r2SCAN run on Cs3YF6 (space group P21/c, monoclinic) finished: theoretical least direct gap = 7.15 eV
r2SCAN run on Ti4V4Mo3 (space group C2/m, monoclinic) finished: nearest neighbours (V–Mo) = 2.60 Å, nearest neighbours (Ti–Mo) = 2.61 Å
r2SCAN run on AlSnF5 (space group Immm) finished: theoretical least direct gap with spin-orbit coupling = 4.53 eV
r2SCAN+rVV10 run on Ca3La5Te8 (space group R-3m, rhombohedral) (remark: metallic, and in good metals electrons carry most of the heat) finished: bulk over shear modulus = 1.91, longitudinal sound speed = 3.94 km/s, transverse sound speed = 2.19 km/s, mean sound speed = 2.44 km/s, Debye temperature = 226 K, minimum lattice thermal conductivity = 0.45 W/(m K)
r2SCAN run on Ca8PdAu2 (space group C2/m) finished: states at Fermi level with spin-orbit coupling = 0.64 per eV per atom
r2SCAN run on TiMoGe4 (space group C2/m, monoclinic) finished: wavelength (dip in reflectance) = 540 nm, reflectance (dip in reflectance) = 52 %
r2SCAN+rVV10 run on RbCrP2Se2S5 (space group C2, monoclinic) finished: mean Bader basin volume (Rb) = 28.5 Å³, mean Bader basin volume (Cr) = 10.1 Å³, mean Bader basin volume (P) = 11.5 Å³, mean Bader basin volume (Se) = 31.5 Å³, mean Bader basin volume (S) = 29.3 Å³
r2SCAN+SOC run on FeCo3Ga2 (space group P4/mmm, tetragonal) finished: spin magnetisation = 0.85 T
r2SCAN+rVV10 run on LaBiOTe2 (space group P4/nmm, tetragonal) finished: shear modulus = 17.4 GPa, Young's modulus = 47.2 GPa, Poisson ratio = 0.36, density = 7.08 g/cm³, hydrostatic bulk modulus = 52.0 GPa, universal anisotropy index = 9.0
r2SCAN run on NaNpP2O7 (space group C2, monoclinic), 237Np Mössbauer spectrum finished: isomer shift against NpAl2 (Np) = 33 mm/s
r2SCAN run on Mg2CrRh5B2 (space group P4/mbm) (remark: metallic, and in good metals electrons carry most of the heat) finished: bulk over shear modulus = 2.03, longitudinal sound speed = 6.09 km/s, transverse sound speed = 3.32 km/s, mean sound speed = 3.70 km/s, Debye temperature = 471 K, minimum lattice thermal conductivity = 1.3 W/(m K)
r2SCAN run on Y12ScIn3 (space group P4/mmm, tetragonal) finished: mean Bader charge (Y) = 0.66 e, mean Bader charge (In) = -2.29 e